Q: What does DFT-HSE06 give for Au3PTe4 in Pmn21 (remark: without spin-orbit coupling)?
A: The calculated band-gap energy is 0.00 eV.

Q: What does DFT-r2SCAN give for monoclinic Th₃Bi₂N₂ in C2/m?
A: The calculated band-gap energy is 0.00 eV.

Task: estimate the r2SCANh result for cubic Ni₄TiGeO₈ in F4̄3m.
Answer: calculated band-gap energy 3.83 eV

Task: estimate the DFT-PBEsol result for TlCuSe2 in I-42d.
Answer: calculated band-gap energy 0.00 eV

Task: estimate the DFT-HSE06 result for monoclinic ScAs₃Te₆ in P2₁/m.
Answer: calculated band-gap energy 0.35 eV

Q: What does DFT-HSE06 give for rhombohedral RbK₂Au₃Sb₂ in R3̄m?
A: The calculated band-gap energy is 1.38 eV.

Q: What does DFT-r2SCAN give for HfTaV4 in F-43m?
A: The calculated band-gap energy is 0.00 eV.

Task: estimate the DFT-HSE06 result for tetragonal CaBeSi₂Sb₄ in I4̄.
Answer: calculated band-gap energy 0.88 eV

Q: What does DFT-HSE06 give for triclinic V₂Si₂O₇ in P1̄?
A: The calculated band-gap energy is 3.24 eV.

Task: estimate the DFT-HSE06 result for monoclinic CaSbO₂Cl in P2₁/m.
Answer: calculated band-gap energy 4.35 eV

Task: estimate the DFT-HSE06 result for tetragonal Li₂HgCl₄ in I4̄2m.
Answer: calculated band-gap energy 4.26 eV

Task: estimate the r2SCAN+U result for monoclinic Ba₂V₃O₈(OH) in P2₁/m.
Answer: calculated band-gap energy 1.66 eV